| compound | space group | functional | result |
|---|---|---|---|
| triclinic Sn4RuP4 | P1 | Hartree-Fock | computed electronic band gap 6.75 eV |
| CaSnF6 | P312 | G0W0+BSE | electron–hole binding energy of the lowest direct excitonic state 2.810 eV; spectral position of the lowest-energy bright exciton 7.390 eV; n at 589 nm including e–h interaction 1.450 |
| Ca2LaP2 | R-3m | rVV10 | bulk modulus B 29 GPa |
| monoclinic Au3AgBr3I | Cm | PET-OMat-S (machine-learned potential) | mean atomic volume 39.1 Å3/atom |